SiH<sub>4</sub> adsorbed on Ru/Si-terminated CsCl-type RuSi(110) precovered with 13.4 O per nm², cell cross-section 0.97 nm^2 by r²SCAN+rVV10//rev-vdW-DF2 (remark: the same calculation in rev-vdW-DF2 missed its lab check on clean surfaces; the surface itself rearranges; the layer rearranges into a lower form than its reference; it may split as it lands; may include a further rebuilding of the surface) → adsorption energy (negative if bound) -0.29 eV
bare Ir(111), surface Ir atom (bonded to 9 Ir, and to Ir of the adsorbate; level with the adsorbate-free surface's top heavy atom; one of 2 alike) beside intact adsorbed (1,3-cyclohexadiene)(methylcyclopentadienyl)iridium, coverage 0.98 per nm² by r²SCAN on r²SCAN+rVV10 geometries (remark: partly dissociated, with a bond stretched by over 18%) → Bader charge of Ir (ground state) -0.09 e, range of the initial-state Ir 4f7/2 shifts over the like atoms (highest less lowest) 0.06 eV
beta-gallium sesquioxide in C2/m, #12, zinc on the gallium site neighboring lithium on the gallium site, charge 0, spin 1/2, on the Ga site with 4 O at a mean 1.84 Å and the Ga site with 4 O at a mean 1.84 Å, about C1 symmetry, nucleus: Ga with 6 O at 1.94 to 2.09 Å, 1.98 Å from the atom with the most spin by PBEsol on HSE06 geometries (remark: the isotropic part lacks core polarization) → isotropic ⁶⁹Ga hyperfine coupling a -49.0 MHz, axial ⁶⁹Ga hyperfine coupling b (A∥ = a + 2b) 0.44 MHz
cubic wolfram in Im-3m, #229, vacancy-mediated osmium diffusion, occupying the W lattice site, associated with a missing W atom by RPBE on r²SCAN geometries (remark: the same calculation in r2SCAN missed its lab check on differences between solutes) → activation energy of diffusion with equilibrium vacancies 4.32 eV, activation energy of diffusion at a fixed vacancy concentration 1.08 eV
O interstitial close to the Si(001)/Si<sub>4</sub>O<sub>5</sub>N<sub>2</sub> interface, 0.5 Å into the amorphous Si4O5N2 from interface 1, bonded to 2 Si at charge 0 by HSE06 (remark: one site in one model; shallow levels aren't counted; the defect moves or rebonds away from this site) → stable charge across the gap of Si 0.00 e
reaction Ni(cyclo[CCHCHCHCH])(NO)* → Ni(NO)* + cyclo[CCHCHCHCH]* on Ni/Si-terminated NiSi(010) (axes b < a < c) by rev-vdW-DF2 (remark: this method missed its lab check; an adsorbate's ring lies on the surface, and has nearly left its metal) → activation barrier from the adsorbed reactant 0.11 eV
m-zirconium(IV) oxide, niobium on the zirconium site neighboring gallium on the zirconium site, charge +1, spin 1/2, about C1 symmetry, nucleus: Ga with 6 O at 1.91 to 2.15 Å, part of the defect, 2.15 Å from the atom with the most spin by DD-PBE0 on HSE06 geometries (remark: a lower, rearranged state exists) → quadrupole coupling eQVzz/h of ⁶⁹Ga 21.9 MHz, net spin on the atom (in its Voronoi cell) -0.007 electrons
vitreous GeSe<sub>2</sub>, one H2O molecule, at the bottleneck in one periodic cell, closest contact 2.55 Å between H of the gas and Se of the glass, opening centred 2.38 Å from the nearest atom of the undisturbed structure by r²SCAN on r²SCAN+rVV10 geometries (remark: not checked against measurements; a learned potential made the glass) → barrier to permeation (highest point of the easiest path through the glass, relative to the free gas) 0.21 eV, barrier to diffusion (highest point of the easiest path through the glass, relative to the lowest site) 0.58 eV
Mo(PF<sub>3</sub>)<sub>4</sub>(ads) → Mo(PF<sub>3</sub>)<sub>3</sub>(ads) + PF<sub>3</sub>(ads) on Mo/Si-terminated t-MoSi<sub>2</sub>(110) by r²SCAN+rVV10//rev-vdW-DF2 (remark: this method puts whole depositions too far uphill; a ligand is bound by another atom than usual) → reaction energy (each species adsorbed separately) -1.09 eV
4H-carborundum, vanadium on the silicon site neighboring gallium on the silicon site, hk configuration on Si sites, total magnetic moment 0 μ_B for q = 0 and 1 μ_B for q = -1 by DD-r²SCAN (remark: such values missed their lab check) → vertical emission energy if radiative (electron capture at charge 0) 1.46 eV, vertical photoionization energy (electron release from charge -1) 2.18 eV, vertical emission energy if radiative (hole capture at charge -1) 1.33 eV, vertical photoionization energy (hole release from charge 0) 2.05 eV
lone Hf adatom at a square-microfaceted A step on Au(111) by PBEsol (remark: the same calculation in r2SCAN+rVV10 missed its lab check on barriers; the adatom is metastable, as it's lower once it enters or rearranges the surface; it may sink or react before it hops) → hopping barrier along the step's foot 0.632 eV, barrier for descending the step by a hop, from its upper edge 0.963 eV, barrier for descending the step by exchange, from its upper edge 0.163 eV
the reaction HCOOH* → HCOO* + H* on Rh(111) precovered with 1.3 (Cp) per nm², 1.57 nm² cell by harmonic transition-state theory on RPBE//rev-vdW-DF2 → log10 of the forward rate constant in s⁻¹ (200 °C) 9.8, log10 of the forward rate constant in s⁻¹ (300 °C) 10.4, log10 of the forward rate constant in s⁻¹ (400 °C) 10.7, log10 of the backward rate constant in s⁻¹ (300 °C, per site at unit coverages) 6.1